Crystal, Case, Method, Remark, Result
V_Si defect in the near-interface region of SiO2-on-Si0.75Ge0.25(001) with Si0.75Ge0.25 pseudomorphically strained to Si, "d_int = 2.2 Å in Si0.75Ge0.25 (interface #1), 1NN shell: 1 Ge, 3 Si", HISS, one site in one model; one charge is only metastable; includes a wider rearrangement of the stack; the carrier is trapped on other atoms nearby; its rebonding leaves an atom further out short of a bond; not converged with the cell's size; the same calculation in HSE06 missed its lab check, "trap energy E_T − E_V for the -1/-2 transition, with respect to the Si0.75Ge0.25 valence band 1.23 eV"
P on Si's site near the interface of HfO2/SiO2 on Si0.75Ge0.25(001) strained to Si, "2.1 Å into the Si0.75Ge0.25 from interface 1, the upper (001) face of Si0.75Ge0.25 against SiO2", TASK, one site in one model; one charge is only metastable; includes a wider rearrangement of the stack; the same calculation in HSE06 missed its lab check, "trap energy E_T − E_V for the 0/-1 transition, with respect to the Si0.75Ge0.25 valence band 0.94 eV"